DFT results

| formula | system | functional | remark | result |
|---|---|---|---|---|
| substitutional magnesium on an tungsten site in a-W4N | avg. over sites | r2SCAN meta-GGA | not checked against measurements; a learned potential made the glass | energy of substitution with Mg and W chemical potentials taken from the bulk elements 0.71 eV |
| Mg_Ni defect 1.4 Å beneath the Al-terminated (100) surface of NiAl | - | BEEF-vdW on rescaled rev-vdW-DF2 geometries | the same calculation in rev-vdW-DF2 missed its lab check on pure metals; the clean slab may be magnetic | substitution energy of Mg for Ni relative to solid Mg and ferromagnetic bulk Ni 1.88 eV |
| TiSi(210) slab with one C atom substituted at the Ti site 3.1 Å below its Si/Ti-terminated surface | axis convention b < c < a, C does not stay on the substitutional site | rev-vdW-DF2 | this method missed its lab check on pure metals | substitution energy of C for Ti (C referenced to gas-phase CH4 minus 2 H2, Ti to solid Ti) 5.17 eV; ΔE_seg (this site minus the equivalent site at 5.1 Å depth) -0.30 eV |
| Sb in place of one Ti atom 0.6 Å below the Si/Ti-terminated C54-TiSi2(131) surface | axes a < b < c, Sb relaxes off the site | r2SCAN+rVV10 on rescaled rev-vdW-DF2 geometries | the same calculation in rev-vdW-DF2 missed its lab check on pure metals | substitutional incorporation energy (Sb source: gaseous SbH3 minus 3/2 H2, Ti sink: crystalline Ti) 0.91 eV; ΔE_seg (this site minus the equivalent site at 4.6 Å depth) -2.66 eV |
| CoSi2(110) slab with one Br atom substituted at the Si site 1.9 Å below its Co/Si-terminated surface | - | r2SCAN+rVV10 on rescaled rev-vdW-DF2 geometries | the same calculation in rev-vdW-DF2 missed its lab check on pure metals; metastable, as the impurity lies over 1 eV lower away from the site | ΔE for host + HBr(g) → host with Br replacing one Si + ½ H2(g) + Si(s) 3.80 eV; ΔE_seg (this site minus the equivalent site at 3.8 Å depth) 0.10 eV |
| single zirconium solute atom on a substitutional site 3.0 Å below the (10-10) surface of ruthenium | - | BEEF-vdW on rescaled rev-vdW-DF2 geometries | the same calculation in rev-vdW-DF2 missed its lab check on pure metals | E_sub (Zr replacing Ru, solid Zr and Ru as references) -0.73 eV; ΔE_seg (this site minus the equivalent site at 4.6 Å depth) -0.25 eV |
| substitutional Rh at the Al site 5.5 Å below the Al-terminated γ-TiAl(110) surface | indices given with respect to the four-atom unit cell | RPBE on rescaled rev-vdW-DF2 geometries | the same calculation in rev-vdW-DF2 missed its lab check on pure metals | E_sub (Rh replacing Al, solid Rh and Al as references) -0.60 eV |
| In in place of one Si atom in the top plane of the Mo/Si-terminated tetragonal MoSi2(110) surface | In relaxes off the site | BEEF-vdW on rescaled rev-vdW-DF2 geometries | the same calculation in rev-vdW-DF2 missed its lab check on pure metals | substitutional incorporation energy (In source: gaseous InH3 minus 3/2 H2, Si sink: crystalline Si) -1.59 eV; ΔE_seg (this site minus the equivalent site at 4.5 Å depth) -2.12 eV |
| Al in place of one N atom 2.1 Å below the TiN(100) surface | - | rev-vdW-DF2 | this method missed its lab check on pure metals; metastable, as a structure with a displaced host atom lies over 1 eV lower | Al-for-N substitution energy vs. solid Al (Al source) and NH3(g) less 3/2 H2 (N sink) 7.63 eV |
| Mg_Zr defect 1.1 Å beneath the Si-terminated (021) surface of ZrSi2 | lattice constants c < a < b | BEEF-vdW on rescaled rev-vdW-DF2 geometries | the same calculation in rev-vdW-DF2 missed its lab check on pure metals | E_sub (Mg replacing Zr, solid Mg and Zr as references) 2.18 eV; ΔE_seg (this site minus the equivalent site at 4.6 Å depth) -0.90 eV |
| Nb in place of one Si atom in the top plane of the Si-terminated Mo3Si(110) surface | - | rev-vdW-DF2 | this method missed its lab check on pure metals | E_sub (Nb replacing Si, solid Nb and Si as references) 2.17 eV; ΔE_seg (this site minus the equivalent site at 3.2 Å depth) 0.26 eV |
| substitutional phosphorus on an tantalum site in a-Cu50Ta50 | avg. over sites | RPBE on r2SCAN geometries | not checked against measurements; a learned potential made the glass; only 2 sites gave a value | energy of substitution with P and Ta chemical potentials taken from the bulk elements -0.88 eV |
| single scandium solute atom on a substitutional site 4.5 Å below the (111) surface of palladium | - | BEEF-vdW on rescaled rev-vdW-DF2 geometries | the same calculation in rev-vdW-DF2 missed its lab check on pure metals | E_sub (Sc replacing Pd, solid Sc and Pd as references) -3.76 eV |
| Re on Ta's site in amorphous Ta39Al14N47 | mean over sites | RPBE on r2SCAN geometries | not checked against measurements; a learned potential made the glass | energy of substitution with Re and Ta chemical potentials taken from the bulk elements 2.13 eV |
| one S atom filling a single Si vacancy 5.1 Å beneath the Si/Ti-terminated (0001) facet of Ti5Si3 | - | rev-vdW-DF2 | this method missed its lab check on pure metals; not fully relaxed | S_Si defect formation energy with chemical potentials from gas-phase H2S minus H2 for S and the elemental solid for Si -0.90 eV |
| substitutional phosphorus on an zirconium site in a-ZrB2 | avg. over sites | r2SCAN meta-GGA | not checked against measurements; a learned potential made the glass | energy of substitution with P and Zr chemical potentials taken from the bulk elements 3.01 eV |
| substitutional Rh at the Si site 4.2 Å below the Ru/Si-terminated CsCl-type RuSi(110) surface | - | rev-vdW-DF2 | this method missed its lab check on pure metals | E_sub (Rh replacing Si, solid Rh and Si as references) 2.16 eV |
| Al(111) with one top-layer Al atom replaced by Nb | - | RPBE on rescaled rev-vdW-DF2 geometries | the same calculation in rev-vdW-DF2 missed its lab check on pure metals | E_sub (Nb replacing Al, solid Nb and Al as references) -0.42 eV; ΔE_seg (this site minus the equivalent site at 4.7 Å depth) 0.73 eV |
| one Pt solute atom at a substitutional site 3.4 Å under the FM Ni(100) surface | - | r2SCAN+rVV10 on rescaled rev-vdW-DF2 geometries | the same calculation in rev-vdW-DF2 missed its lab check on pure metals | substitution energy of Pt for Ni relative to solid Pt and ferromagnetic bulk Ni -0.21 eV; ΔE_seg (this site minus the equivalent site at 5.2 Å depth) -0.01 eV |
| Ir(100) with one top-layer Ir atom replaced by Sc | - | BEEF-vdW on rescaled rev-vdW-DF2 geometries | the same calculation in rev-vdW-DF2 missed its lab check on pure metals; the real surface reconstructs, unlike this one | E_sub (Sc replacing Ir, solid Sc and Ir as references) -2.83 eV; ΔE_seg (this site minus the equivalent site at 3.8 Å depth) -0.91 eV |
| substitutional indium on an ruthenium site in a-Ru70Ta30 | avg. over sites | PBEsol on r2SCAN geometries | not checked against measurements; a learned potential made the glass | energy of substitution with In and Ru chemical potentials taken from the bulk elements 0.87 eV |
| Pd in place of one Ir atom 0.6 Å below the Si-terminated IrSi(011) surface | axes b < a < c | BEEF-vdW on rescaled rev-vdW-DF2 geometries | the same calculation in rev-vdW-DF2 missed its lab check on pure metals | E_sub (Pd replacing Ir, solid Pd and Ir as references) -0.13 eV; ΔE_seg (this site minus the equivalent site at 3.5 Å depth) -0.17 eV |
| B on Ti's site in amorphous Ti47N33O20 | mean over sites | r2SCAN meta-GGA | not checked against measurements; a learned potential made the glass | energy of substitution with B and Ti chemical potentials taken from the bulk elements 3.06 eV |
| substitutional palladium on an tungsten site in a-W2C | avg. over sites | r2SCAN meta-GGA | not checked against measurements; a learned potential made the glass | energy of substitution with Pd and W chemical potentials taken from the bulk elements 0.41 eV |
| Sb substituting for one N atom 4.8 Å below the N-terminated (10-11) surface of TaN in the ε phase | - | RPBE on rescaled rev-vdW-DF2 geometries | the same calculation in rev-vdW-DF2 missed its lab check on pure metals | substitution energy of Sb for N, Sb from gaseous SbH3 minus 3/2 H2, N returned to gaseous NH3 minus 3/2 H2 8.10 eV |
| substitutional gold on an tungsten site in a-WSi2 | avg. over sites | PBEsol on r2SCAN geometries | not checked against measurements; a learned potential made the glass | energy of substitution with Au and W chemical potentials taken from the bulk elements 1.28 eV |
| substitutional hafnium on an zirconium site in a-Cu50Zr50 | avg. over sites | r2SCAN meta-GGA | not checked against measurements; a learned potential made the glass; only 1 site gave a value | energy of substitution with Hf and Zr chemical potentials taken from the bulk elements 0.00 eV |
| In on W's site in amorphous Ni55W45 | mean over sites | RPBE on r2SCAN geometries | not checked against measurements; a learned potential made the glass; only 1 site gave a value | energy of substitution with In and W chemical potentials taken from the bulk elements 1.00 eV |
| substitutional sodium on an zirconium site in a-Ru50Zr50 | avg. over sites | PBEsol on r2SCAN geometries | not checked against measurements; a learned potential made the glass; only 1 site gave a value | energy of substitution with Na and Zr chemical potentials taken from the bulk elements 2.87 eV |
| substitutional tantalum on an titanium site in a-TiB2 | avg. over sites | PBEsol on r2SCAN geometries | not checked against measurements; a learned potential made the glass | energy of substitution with Ta and Ti chemical potentials taken from the bulk elements 0.56 eV |
| one Ir atom filling a single Co vacancy 0.9 Å beneath the Co/Si-terminated (100) facet of CoSi | - | r2SCAN+rVV10 on rescaled rev-vdW-DF2 geometries | the same calculation in rev-vdW-DF2 missed its lab check on pure metals; the slab may have a lower magnetic state; the clean slab may be magnetic | substitution energy of Ir for Co relative to solid Ir and ferromagnetic bulk Co -0.47 eV |
| substitutional silicon on an nickel site in a-Ni50Ta50 | avg. over sites | RPBE on r2SCAN geometries | not checked against measurements; a learned potential made the glass; only 2 sites gave a value | energy of substitution with Si and Ni chemical potentials taken from the bulk elements -0.71 eV |